## dicobalt hexacarbonyl tert-butylacetylene adsorbed on bare C54-TiSi2(001), intact molecule, surface coverage 0.64 nm^-2
r2SCAN+rVV10 results
remark: partly dissociated, with a bond stretched by over 18%; the thin slab distorts; the surface is metastable, as it has a lower form
largest change in Co–C bond distance upon adsorption: 0.218 angstrom
largest change in C–O bond distance upon adsorption: 0.205 angstrom